DFT results

Compound; Case; Method; Remark; Mass-weighted displacement ΔQ between the charge states (+1/0) [amu^½ Å]
interstitial H near the h-BN/monolayer WSe2 interface; 3.3 Å into the h-BN from interface 2, bonded to 1 N at charge +1, bonded to 2 B at charge -1; HSE06+D3(BJ); "one site in one model; one charge is only metastable; includes a wider rearrangement of the stack; not converged with the cell's size; this method missed its lab check; includes rebonding"; 2.4